Computed values

According to r²SCAN, a neutral Pd antisite on the Pt site (7-fold site) in SrCa₂Pt₈Pd (C2/m) (pure-element reservoirs, 36-atom supercell) has a defect formation enthalpy ΔHf of 0.37 eV. At the r²SCAN level, Ti substituting for W in δ-WN (1 in every 18 substituted) shows a DOS within ~0.4 eV of EF of 0.481 states/eV per atom.